m-HfO2, interstitial Hf (Hf_i), charge +3, spin 1/2, about C1 symmetry, nucleus: O with 4 Hf at 2.02 to 2.23 Å, 2.02 Å from the atom with the most spin
functional: HSE06
isotropic part of the ¹⁷O hyperfine tensor: -1.21 MHz
oxygen-17 anisotropic hyperfine constant b, defined by A∥ = a + 2b: -3.90 MHz
¹⁷O quadrupole coupling constant: -2.26 MHz
quadrupole asymmetry parameter: 0.50
∫(ρ↑ − ρ↓) dV over the atom's Voronoi cell: 0.030 electrons
atomic p spin population ρp (PAW sphere): 0.012 electrons

α-Al2O3 (space group #167), H–C complex (H_i–C_O), charge 0, spin 1/2, about C1 symmetry, nucleus: O with 4 Al at 1.86 to 1.99 Å, 2.81 Å from the atom with the most spin
functional: HSE06
isotropic part of the ¹⁷O hyperfine tensor: -16.6 MHz
oxygen-17 anisotropic hyperfine constant b, defined by A∥ = a + 2b: -5.69 MHz
¹⁷O quadrupole coupling constant: 2.39 MHz
quadrupole asymmetry parameter: 0.41
∫(ρ↑ − ρ↓) dV over the atom's Voronoi cell: 0.034 electrons
spin-up minus spin-down s occupation in the atom's PAW sphere: 0.002 electrons

alpha-quartz SiO2 (space group P3221), interstitial B, charge +2, spin 1/2, about C1 symmetry, nucleus: O with 2 Si at 1.59 to 1.63 Å, 2.67 Å from the atom with the most spin
functional: HSE06
remark: this charge is never the stable one
isotropic part of the ¹⁷O hyperfine tensor: -28.1 MHz
oxygen-17 anisotropic hyperfine constant b, defined by A∥ = a + 2b: -8.05 MHz
¹⁷O quadrupole coupling constant: -5.29 MHz
quadrupole asymmetry parameter: 0.21
∫(ρ↑ − ρ↓) dV over the atom's Voronoi cell: 0.059 electrons
spin-up minus spin-down s occupation in the atom's PAW sphere: 0.003 electrons